Formula, Symmetry, Functional, Result
VRuSi, No. 46, r2SCAN, states at the Fermi level per eV per atom of its element (V 3d) 0.97; states at the Fermi level per eV per atom of its element (Ru 4d) 0.53; states at the Fermi level per eV per atom of its element (Si 3p) 0.098
Ca3CuSi3, No. 12, r2SCAN, elastic constant (C44) 53.6 GPa; elastic constant (C55) 38.1 GPa; elastic constant (C66) 44.2 GPa; elastic constant (C15) 13.4 GPa; elastic constant (C25) -0.3 GPa; elastic constant (C35) 13.4 GPa